Calculated properties

Compound & Functional & Remark & Result \\
\hline
single Mo adatom on Ru(0001) with 0.25 ML Zn substituted into the top layer & transition-state theory on r2SCAN+rVV10 with PBEsol's prefactor & not checked against measurements; the slab's magnetism may be an artefact; the added element's arrangement is assumed & k$_{hop}$ per path along the easiest direction (T = 25 °C) 6.4e-16 s⁻¹; k$_{hop}$ per path along the easiest direction (T = 100 °C) 2.4e-10 s⁻¹; k$_{hop}$ per path along the easiest direction (T = 250 °C) 0.00053 s⁻¹; k$_{hop}$ per path along the easiest direction (T = 400 °C) 1.7 s⁻¹ \\
a single Pt adatom on one layer of pseudomorphic Ag on Pt(111) & transition-state theory on PBEsol & not checked against measurements; the added element's arrangement is assumed; only a scale, as the barrier is under 3 kT & k$_{hop}$ per path along the easiest direction (T = 100 °C) 9.7e+10 s⁻¹; k$_{hop}$ per path along the easiest direction (T = 250 °C) 2.2e+11 s⁻¹; k$_{hop}$ per path along the easiest direction (T = 400 °C) 3.5e+11 s⁻¹ \\
a single Co adatom on Cu(100) with Ni in a quarter of its top layer & transition-state theory on PBEsol with r2SCAN+rVV10's prefactor & not checked against measurements; the added element's arrangement is assumed & k$_{hop}$ per path along the easiest direction (T = 25 °C) 1.5e-05 s⁻¹; k$_{hop}$ per path along the easiest direction (T = 100 °C) 0.046 s⁻¹; k$_{hop}$ per path along the easiest direction (T = 250 °C) 460 s⁻¹; k$_{hop}$ per path along the easiest direction (T = 400 °C) 75000 s⁻¹ \\
individual C atom on the (110) surface of Mo & transition-state theory on r2SCAN+rVV10 & this method missed its lab check on barriers & k$_{hop}$ per path along the easiest direction (T = 25 °C) 2.3e-06 s⁻¹; k$_{hop}$ per path along the easiest direction (T = 100 °C) 0.012 s⁻¹; k$_{hop}$ per path along the easiest direction (T = 250 °C) 220 s⁻¹; k$_{hop}$ per path along the easiest direction (T = 400 °C) 50000 s⁻¹ \\
a single Mo adatom on one layer of pseudomorphic Pt on W(110) & transition-state theory on PBEsol with r2SCAN+rVV10's prefactor & not checked against measurements; functionals disagree on its spin; the added element's arrangement is assumed & k$_{hop}$ per path along the easiest direction (T = 25 °C) 1.5e-05 s⁻¹; k$_{hop}$ per path along the easiest direction (T = 100 °C) 0.049 s⁻¹; k$_{hop}$ per path along the easiest direction (T = 250 °C) 510 s⁻¹; k$_{hop}$ per path along the easiest direction (T = 400 °C) 85000 s⁻¹ \\
single nitrogen adatom on a bare TiN(100) surface & transition-state theory on rev-vdW-DF2 & the same calculation in r2SCAN+rVV10 missed its lab check on barriers; the prefactor is assumed, and may be tenfold off & k$_{hop}$ per path along the easiest direction (T = 25 °C) 36 s⁻¹; k$_{hop}$ per path along the easiest direction (T = 100 °C) 8100 s⁻¹; k$_{hop}$ per path along the easiest direction (T = 250 °C) 4.3e+06 s⁻¹; k$_{hop}$ per path along the easiest direction (T = 400 °C) 1.5e+08 s⁻¹ \\
single tantalum adatom on a bare TaC(100) surface & transition-state theory on r2SCAN+rVV10 & this method missed its lab check on barriers & k$_{hop}$ per path along the easiest direction (T = 25 °C) 8.1e+06 s⁻¹; k$_{hop}$ per path along the easiest direction (T = 100 °C) 8.7e+07 s⁻¹; k$_{hop}$ per path along the easiest direction (T = 250 °C) 1.3e+09 s⁻¹; k$_{hop}$ per path along the easiest direction (T = 400 °C) 6e+09 s⁻¹ \\
a single Ru adatom on Ta(110) with Cu in a quarter of its top layer & transition-state theory on RPBE with r2SCAN+rVV10's prefactor & not checked against measurements; the added element's arrangement is assumed & k$_{hop}$ per path along the easiest direction (T = 25 °C) 0.00045 s⁻¹; k$_{hop}$ per path along the easiest direction (T = 100 °C) 0.69 s⁻¹; k$_{hop}$ per path along the easiest direction (T = 250 °C) 3000 s⁻¹; k$_{hop}$ per path along the easiest direction (T = 400 °C) 310000 s⁻¹ \\
single Cu adatom on Co(0001) with 0.25 ML Zr substituted into the top layer & transition-state theory on RPBE & not checked against measurements; the added element's arrangement is assumed & k$_{hop}$ per path along the easiest direction (T = 25 °C) 540 s⁻¹; k$_{hop}$ per path along the easiest direction (T = 100 °C) 52000 s⁻¹; k$_{hop}$ per path along the easiest direction (T = 250 °C) 9.3e+06 s⁻¹; k$_{hop}$ per path along the easiest direction (T = 400 °C) 1.7e+08 s⁻¹ \\
a single Ru adatom on bare θ-TaN(0001), ending in Ta & transition-state theory on rev-vdW-DF2 & the same calculation in r2SCAN+rVV10 missed its lab check on barriers & k$_{hop}$ per path along the easiest direction (T = 25 °C) 180000 s⁻¹; k$_{hop}$ per path along the easiest direction (T = 100 °C) 4.9e+06 s⁻¹; k$_{hop}$ per path along the easiest direction (T = 250 °C) 2.1e+08 s⁻¹; k$_{hop}$ per path along the easiest direction (T = 400 °C) 1.7e+09 s⁻¹ \\
single rhodium adatom on one pseudomorphic layer of Rh on Ir(111) & transition-state theory on r2SCAN+rVV10 & not checked against measurements; the program warned about an electronic state; functionals disagree on its spin; the added element's arrangement is assumed; only a scale, as the barrier is under 3 kT & k$_{hop}$ per path along the easiest direction (T = 400 °C) 1.3e+11 s⁻¹ \\
Cu/1T-HfS$_2$ monolayer (single adatom) & transition-state theory on HSE06//r2SCAN+rVV10 with r2SCAN+rVV10's prefactor & the same calculation in r2SCAN+rVV10 missed its lab check on barriers; the program warned about an electronic state; may depend on the cell and k-mesh & k$_{hop}$ per path along the easiest direction (T = 25 °C) 1.2e+06 s⁻¹; k$_{hop}$ per path along the easiest direction (T = 100 °C) 2.4e+07 s⁻¹; k$_{hop}$ per path along the easiest direction (T = 250 °C) 7.2e+08 s⁻¹; k$_{hop}$ per path along the easiest direction (T = 400 °C) 4.7e+09 s⁻¹ \\
single Ag adatom on Ag(111) with the in-plane lattice compressed by 3% in both directions & transition-state theory on r2SCAN+rVV10 & not checked against measurements; only a scale, as the barrier is under 3 kT & k$_{hop}$ per path along the easiest direction (T = 25 °C) 2.4e+11 s⁻¹; k$_{hop}$ per path along the easiest direction (T = 100 °C) 3.3e+11 s⁻¹; k$_{hop}$ per path along the easiest direction (T = 250 °C) 4.8e+11 s⁻¹; k$_{hop}$ per path along the easiest direction (T = 400 °C) 6e+11 s⁻¹ \\